DFT-r2SCAN gives Sc3Ni2CuAl3 (space group P-6) a formation energy of -0.60 eV/atom. r2SCAN+U predicts that yttrium manganese oxide (Y$_{2}$MnO$_{4}$) (space group #139) has a formation energy of -3.21 eV/atom. DFT-r2SCAN gives SmZrSb (space group I4/mmm) a formation energy of -0.95 eV/atom. DFT-r2SCAN predicts that intermetallic NbCoCuAl$_{4}$ (space group #123) has a formation energy of -0.41 eV/atom. HSE06+D3 predicts that Th$_{2}$BaSeS$_{4}$ (space group #140) has a formation energy of -2.27 eV/atom. HSEsol predicts that magnesium indium gallium telluride (MgInGaTe$_{4}$) (space group #82) has a formation energy of -0.59 eV/atom. DFT-r2SCAN predicts that molybdenum rhenium oxide (Mo$_{2}$ReO$_{6}$) (space group #136) (spin-unpolarized) has a formation energy of -1.87 eV/atom. DFT-r2SCAN gives intermetallic BaAuGa (space group #198) a formation energy of -0.74 eV/atom. DFT-PBEsol predicts that calcium aluminum phosphide (CaAl$_{2}$P$_{2}$) (space group #194) has a formation energy of -0.75 eV/atom. DFT-r2SCAN predicts that intermetallic Sc$_{3}$Pt$_{3}$Sn$_{2}$ (space group #193) has a formation energy of -0.93 eV/atom. DFT-r2SCAN gives OsSbAs (space group #10) a formation energy of -0.12 eV/atom. DFT-r2SCAN gives NaCuTe (space group P-43m) a formation energy of -0.38 eV/atom.